Simulation summary

According to PET-MAD-S 1.6 (machine-learned potential), trigonal GaAl2BN4 (P3m1) has an enthalpy of formation of -1.1 eV/atom.
According to MACE-MPA-0 (machine-learned potential), tetragonal Ca2HfZrO6 (P4/mmm) has an enthalpy of formation of -3.3 eV/atom.
According to rVV10, orthorhombic ordered HgS0.5Se0.5 (Amm2) has an enthalpy of formation of 0.0 eV/atom.
According to PET-OMAD-S (machine-learned potential), Na4HgP2 (R-3m) has an enthalpy of formation of -0.3 eV/atom.
At the DFT (PBEsol) level, cubic CaSrRu2O6 (Fm-3m) shows an enthalpy of formation of -1.8 eV/atom.
At the DFT (PBE) level, rhombohedral ordered InP0.75As0.25 (R-3m) shows an enthalpy of formation of 0.0 eV/atom.
According to DFT (PBEsol), trigonal MgCd2NiO4 (P3m1) has an enthalpy of formation of -1.2 eV/atom.
At the DFT (PBE) level, HfCu (Pm-3m) shows an enthalpy of formation of -0.1 eV/atom.
According to SCAN, trigonal Ti2Si3C5 (P3m1) (remark: doubtful: it includes the strain energy of another functional's geometry) has an enthalpy of formation of -0.3 eV/atom.
At the SevenNet-0 (machine-learned potential) level, orthorhombic SbNbTe4 (Cmmm) (remark: doubtful: it relaxed to a cell whose proportions differ from the given one's by over 8%) shows an enthalpy of formation of -0.1 eV/atom.
According to PET-OMat-S (machine-learned potential), hexagonal LiNa2H6 (P-62m) has an enthalpy of formation of 0.4 eV/atom.
At the PET-OMat-S (machine-learned potential) level, monoclinic In5AlAs6 (Cm) shows an enthalpy of formation of -0.3 eV/atom.
According to DFT (PBEsol), orthorhombic MoNiSi2 (Pmn21) (remark: doubtful: it includes the strain energy of another functional's geometry) has an enthalpy of formation of -0.4 eV/atom.
According to vdW-DF-C09, MgCdCo2O4 (R3m) (remark: doubtful: it includes the strain energy of another functional's geometry) has an enthalpy of formation of -1.4 eV/atom.
At the DFT (PBE) level, Cd2ZnTe3 (P3m1) (P3m1 order with 17% unlike pairs) shows an enthalpy of formation of -0.4 eV/atom.
According to DFT (PBEsol), a sheet of ordered AlSe0.5S0.5 has an enthalpy of formation of -0.8 eV/atom.
According to DFT (PBE), rhombohedral BiSbSeTe2 (R3m) (remark: doubtful: it includes the strain energy of another functional's geometry) has an enthalpy of formation of -0.2 eV/atom.
According to DFT (PBE), Ru3PtNi8 (C2/m) (remark: doubtful: it includes the strain energy of another functional's geometry) has an enthalpy of formation of 0.2 eV/atom.
At the SevenNet-0 (machine-learned potential) level, monoclinic In2GaBP4 (Pm) shows an enthalpy of formation of -0.1 eV/atom.
According to PET-MAD-S 1.6 (machine-learned potential), tetragonal PbMg4S5 (I4/mmm) has an enthalpy of formation of -1.4 eV/atom.
According to DFT (r2SCAN), TiSiO4 (P-6m2) (remark: doubtful: it includes the strain energy of another functional's geometry) has an enthalpy of formation of -3.1 eV/atom.
According to PET-OMat-S (machine-learned potential), cubic MoHg7 (Fm-3m) has an enthalpy of formation of 0.3 eV/atom.
At the DFT (PBE) level, SrPtSb (P-6m2) shows an enthalpy of formation of -0.9 eV/atom.
At the SevenNet-0 (machine-learned potential) level, cubic TiSi3Ge4 (P-43m) shows an enthalpy of formation of 0.2 eV/atom.
According to DFT (PBEsol), monoclinic InSbOF5 (C2/m) has an enthalpy of formation of -2.1 eV/atom.
At the PET-OMat-S (machine-learned potential) level, NbP (P63/mmc) shows an enthalpy of formation of -0.6 eV/atom.
According to DFT (PBEsol), cubic VMn2Tl (Fm-3m) (remark: doubtful) has an enthalpy of formation of 0.3 eV/atom.
According to DFT (PBE), monoclinic InGa2Al3Sb6 (Cm) (remark: doubtful: it includes the strain energy of another functional's geometry) has an enthalpy of formation of -0.2 eV/atom.
At the rSCAN level, orthorhombic Ti4VCN4 (Immm) (remark: doubtful: it includes the strain energy of another functional's geometry) shows an enthalpy of formation of -1.7 eV/atom.
According to DFT (PBEsol), orthorhombic Ti2MoCN2 (Imm2) has an enthalpy of formation of -1.2 eV/atom.
According to PW91, trigonal Hf2Zr3TiN6 (P3m1) (remark: doubtful: it includes the strain energy of another functional's geometry) has an enthalpy of formation of -1.7 eV/atom.
According to DFT (LDA), tetragonal ordered Ge0.5Sn0.5O (P4mm) has an enthalpy of formation of -1.3 eV/atom.